First-principles data

We ran r2SCAN+rVV10 on NiAg4Te4 in P-1, no. 2 and found that its density is 8.08 g/cm3, its decomposition energy ΔE_d (compound minus competing phases) is 49 meV/atom, its atomization energy per atom is 3.15 eV atom⁻¹ and its N(E_F) is 0.21 per eV per atom.
When SnGe2 in C2/m, no. 12 is calculated with DFT (r2SCAN), the density is 5.47 g/cm3, the decomposition energy ΔE_d (compound minus competing phases) is 29 meV/atom, the atomization energy per atom is 3.64 eV atom⁻¹ and the N(E_F) is 0.00 per eV per atom.
We ran r2SCAN+rVV10 on RuWO4 in P21212 and found that its density is 9.29 g/cm3 and its atomization energy per atom is 6.28 eV atom⁻¹.
When Cu2Bi2Se5 in P-3m1, no. 164 is calculated with r2SCAN+rVV10, the density is 6.99 g/cm3, the decomposition energy ΔE_d (compound minus competing phases) is 49 meV/atom, the atomization energy per atom is 3.26 eV atom⁻¹ and the N(E_F) is 0.26 per eV per atom.
When Ti2Y2Si3 in C2/c, no. 15 is calculated with DFT (r2SCAN), the density is 4.44 g/cm3, the decomposition energy ΔE_d (compound minus competing phases) is 21 meV/atom, the atomization energy per atom is 5.34 eV atom⁻¹ and the N(E_F) is 0.61 per eV per atom.
When Ba2GeSiP4 in C2 is calculated with DFT (r2SCAN), the density is 3.95 g/cm3, the decomposition energy ΔE_d (compound minus competing phases) is 105 meV/atom and the atomization energy per atom is 4.01 eV atom⁻¹.
We ran r2SCAN+U on V2In4Fe8CaO24 in C2/m, no. 12 and found that its density is 5.04 g/cm3 and its decomposition energy ΔE_d (compound minus competing phases) is 40 meV/atom.
When Ag4RuO5 in P2/c is calculated with DFT (r2SCAN), the density is 7.25 g/cm3, the decomposition energy ΔE_d (compound minus competing phases) is 27 meV/atom and the atomization energy per atom is 3.65 eV atom⁻¹.
We ran r2SCAN+U on Ir2CoNiO6 in Pmmm, no. 47 and found that its density is 9.46 g/cm3 and its N(E_F) is 0.266 per eV per atom.
When WBa2S5 in P2_1/c, no. 14 is calculated with DFT (r2SCAN), the density is 4.07 g/cm3, the decomposition energy ΔE_d (compound minus competing phases) is 53 meV/atom and the atomization energy per atom is 4.87 eV atom⁻¹.
When Ti4Si in P4/nmm is calculated with DFT (r2SCAN), the density is 4.35 g/cm3, the decomposition energy ΔE_d (compound minus competing phases) is 131 meV/atom, the atomization energy per atom is 4.98 eV atom⁻¹ and the N(E_F) is 0.70 per eV per atom.
When SnAlAsO4 in Pbam, no. 55 is calculated with r2SCAN+rVV10, the density is 5.18 g/cm3, the decomposition energy ΔE_d (compound minus competing phases) is 105 meV/atom and the atomization energy per atom is 5.19 eV atom⁻¹.
When CrNb2C3 in I4/mmm, no. 139 is calculated with DFT (r2SCAN), the density is 7.06 g/cm3, the atomization energy per atom is 6.92 eV atom⁻¹ and the N(E_F) is 0.204 per eV per atom.
We ran r2SCAN+rVV10 on Sn2HfO6 in Pbcn, no. 60 and found that its density is 7.83 g/cm3, its decomposition energy ΔE_d (compound minus competing phases) is 32 meV/atom and its atomization energy per atom is 5.97 eV atom⁻¹.
When MnVNa2H6 in P4/mnc, no. 128 is calculated with r2SCAN+rVV10, the density is 2.59 g/cm3, the decomposition energy ΔE_d (compound minus competing phases) is 29 meV/atom and the atomization energy per atom is 2.68 eV atom⁻¹.
We ran DFT (r2SCAN) on W4B in I-4m2, no. 119 and found that its density is 18.10 g/cm3, its decomposition energy ΔE_d (compound minus competing phases) is 13 meV/atom, its atomization energy per atom is 7.76 eV atom⁻¹ and its N(E_F) is 0.35 per eV per atom.